Q: What does DFT (r2SCAN) give for a freestanding (110) thin film (t = 2.95 nm) of WSi<sub>2</sub> (tungsten disilicide) in I4/mmm (number of atomic layers N = 13)?
A: The DOS at E<sub>F</sub> is 0.229 states/(eV atom).

Q: What does DFT (r2SCAN) give for Sn (tin) in I4<sub>1</sub>/amd (β-Sn structure, uniaxial tension along [001], other stress components relaxed)?
A: The interatomic distance for the most elongated Sn–Sn neighbor pair under 0% tensile strain is 3.192 angstrom, the interatomic distance for the most elongated Sn–Sn neighbor pair under 1% tensile strain is 3.224 angstrom and the interatomic distance for the most elongated Sn–Sn neighbor pair under 2.5% tensile strain is 3.271 angstrom.